ordered Mg0.5Zn0.5Se [P-4m2], Bi-for-Zn substitution, an ordered alloy by r2SCAN+rVV10 -> nearest-neighbor Bi-Se distance (charge state 0) 2.78 angstrom, off-center displacement of Bi (charge state 0) 0.71 angstrom, nearest-neighbor Bi-Se distance (charge state -1) 2.82 angstrom, off-center displacement of Bi (charge state -1) 0.91 angstrom